DFT results

C16H18O3 (space group No. 4) by r2SCAN+rVV10 → H–O nearest-neighbor distance 0.98 Å, C–H nearest-neighbor distance 1.08 Å, nearest-neighbour C–C distance 1.34 Å, C–O nearest-neighbor distance 1.35 Å
BH6N2Na (space group No. 14) by DFT-r2SCAN → N–H nearest-neighbor distance 1.02 Å, B–H nearest-neighbor distance 1.23 Å, Na–H nearest-neighbor distance 2.37 Å
Ni4Ta (space group No. 87) by DFT-r2SCAN → nearest-neighbour Ni–Ni distance 2.48 Å, Ta–Ni nearest-neighbor distance 2.56 Å
IrLa7Pt4 (space group No. 8) by DFT-r2SCAN → La–Ir nearest-neighbor distance 2.87 Å, La–Pt nearest-neighbor distance 2.94 Å
BaHfNpO6 (space group No. 163) by r2SCAN+U → Np–O nearest-neighbor distance 2.07 Å, Hf–O nearest-neighbor distance 2.09 Å, Ba–O nearest-neighbor distance 2.73 Å
BrF2K2Na (space group No. 123) by DFT-r2SCAN → Na–F nearest-neighbor distance 2.17 Å, K–F nearest-neighbor distance 2.70 Å, Na–Br nearest-neighbor distance 3.39 Å
La2IrZn7 (space group P-4m2) by DFT-r2SCAN → nearest-neighbour Zn–Zn distance 2.51 Å, Ir–Zn nearest-neighbor distance 2.52 Å, La–Zn nearest-neighbor distance 3.26 Å
ScY3 (space group No. 25) by DFT-r2SCAN → Y–Sc nearest-neighbor distance 3.50 Å, nearest-neighbour Y–Y distance 3.50 Å
AlCaGa2Pd (space group No. 44) by DFT-r2SCAN → Pd–Al nearest-neighbor distance 2.50 Å, Pd–Ga nearest-neighbor distance 2.50 Å, Ca–Ga nearest-neighbor distance 3.16 Å
CoPtTaV (space group No. 47) by DFT-r2SCAN → Ta–Co nearest-neighbor distance 2.69 Å, V–Pt nearest-neighbor distance 2.69 Å
FePd5Au2 (space group I4/mmm) by DFT-r2SCAN → Fe–Pd nearest-neighbor distance 2.78 Å, Pd–Au nearest-neighbor distance 2.78 Å, nearest-neighbour Pd–Pd distance 2.78 Å
Ba4Mg3Ga (space group P4/mmm) by DFT-r2SCAN → Ba–Ga nearest-neighbor distance 3.55 Å, Ba–Mg nearest-neighbor distance 3.75 Å
La2Ge (space group Pnma) by DFT-r2SCAN → La–Ge nearest-neighbor distance 3.09 Å
VBO4 (space group I-4) by DFT-r2SCAN → B–O nearest-neighbor distance 1.46 Å, V–O nearest-neighbor distance 1.70 Å
Cd2In2Li2PtRh (space group No. 115) by DFT-r2SCAN → Li–In nearest-neighbor distance 2.78 Å, Rh–In nearest-neighbor distance 2.78 Å, Li–Cd nearest-neighbor distance 2.79 Å, Pt–Cd nearest-neighbor distance 2.82 Å
As3FeO9 (space group No. 9) by r2SCAN+U → As–O nearest-neighbor distance 1.64 Å, Fe–O nearest-neighbor distance 1.99 Å
O5PbSiZr (space group No. 15) by DFT-r2SCAN → Si–O nearest-neighbor distance 1.64 Å, Zr–O nearest-neighbor distance 2.01 Å, Pb–O nearest-neighbor distance 2.31 Å
Sc8Fe2Ga (space group C2/m) by DFT-r2SCAN → Sc–Fe nearest-neighbor distance 2.61 Å, Sc–Ga nearest-neighbor distance 2.92 Å
BiSbTi6 (space group No. 38) by DFT-r2SCAN → nearest-neighbour Ti–Ti distance 2.70 Å, Ti–Sb nearest-neighbor distance 2.85 Å, Ti–Bi nearest-neighbor distance 2.86 Å
Pd12W (space group No. 204) by DFT-r2SCAN → W–Pd nearest-neighbor distance 2.64 Å
PtYZn4 (space group No. 63) by DFT-r2SCAN → nearest-neighbour Zn–Zn distance 2.53 Å, Pt–Zn nearest-neighbor distance 2.54 Å, Y–Zn nearest-neighbor distance 2.98 Å
Ni3O9Sr4 (space group No. 150) by r2SCAN+U → Ni–O nearest-neighbor distance 1.83 Å, Sr–O nearest-neighbor distance 2.43 Å
AcFePuO6 (space group P312) by r2SCAN+U → Fe–O nearest-neighbor distance 2.04 Å, Pu–O nearest-neighbor distance 2.06 Å, Ac–O nearest-neighbor distance 2.54 Å
F5Fe4O3 (space group No. 2) by r2SCAN+U → Fe–O nearest-neighbor distance 1.85 Å, Fe–F nearest-neighbor distance 2.00 Å